First-principles data

Task: estimate the WC result for a Pd₂PtY₃Mg₃(101̄0) slab (P6̄2m) (6.3 Å film) (remark: doubtful: it includes the strain energy of another functional's geometry).
Answer: surface energy per unit area 1.36 J m-2

Task: estimate the DFT-LDA result for a layered RhLiO₂(112̄0) slab (9.1 Å film) (remark: doubtful: it includes the strain energy of another functional's geometry).
Answer: surface energy per unit area 2.29 J m-2

Task: estimate the r2SCAN meta-GGA result for an Al₃CuSc₂YGe₂(110) slab (Amm2) (7.6 Å film).
Answer: surface energy per unit area 1.68 J m-2

Q: What does SevenNet-0 (machine-learned potential) give for the (100) surface of Pb3SSeTe (C2/m) (13.0 Å film)?
A: The surface energy per unit area is 0.19 J m-2.

Q: What does HISS+SOC give for an ordered Ba₀.₅Sr₀.₅WO₄(100) slab (I4̄m2) (11.8 Å film) (remark: doubtful: it includes the strain energy of another functional's geometry)?
A: The surface energy per unit area is 0.29 J m-2.

Q: What does r2SCAN meta-GGA give for a Bi₂In₆Ni(101̄0) slab (P6̄2m) (20.6 Å film) (remark: doubtful: the cells may differ in a second way, such as a distortion that only some of them made, so their differences needn't come from the stated change)?
A: The surface energy per unit area is 0.31 J m-2.

Task: estimate the r2SCAN meta-GGA result for the (101) surface of Hf4MoGe3 (I4/mcm) (11.7 Å film).
Answer: surface energy per unit area 1.92 J m-2

Task: estimate the DFT-LDA result for the (10-10) surface of Y3AsS2 (P-3m1) (3.4 Å film) (remark: doubtful: it includes the strain energy of another functional's geometry).
Answer: surface energy per unit area 1.37 J m-2

Q: What does r2SCAN meta-GGA give for an Al₂Ba₃Ge₄(010) slab (C2/m) (6.5 Å film) (remark: doubtful: it includes the strain energy of another functional's geometry)?
A: The surface energy per unit area is 0.76 J m-2.

Q: What does MACE-MPA-0 (machine-learned potential) give for the (101) surface of V5Se4 (I4/m) (6.2 Å film)?
A: The surface energy per unit area is 0.97 J m-2.

Task: estimate the r2SCAN meta-GGA result for the (11-20) surface of Mg2InN (P63/mmc) (4.8 Å film).
Answer: surface energy per unit area 1.29 J m-2

Q: What does HSE06 hybrid DFT give for a PdRb₂F₆(111) slab (Fm3̄m) (9.9 Å film)?
A: The surface energy per unit area is 0.09 J m-2.

Q: What does N12 give for an antifluorite magnesium silicide(311) slab (11.4 Å film)?
A: The surface energy per unit area is 1.34 J m-2.

Task: estimate the PET-OMat-S (machine-learned potential) result for a MoWVGe₆(100) slab (Fmm2) (7.0 Å film).
Answer: surface energy per unit area 1.40 J m-2

Q: What does GGA-PBEsol give for an AuPdLaGe₂(100) slab (P4/nmm) (6.6 Å film)?
A: The surface energy per unit area is 1.24 J m-2.

Task: estimate the r2SCAN meta-GGA result for a gamma-cesium lead triiodide(001) slab (Pnma) (8.8 Å film).
Answer: surface energy per unit area 0.14 J m-2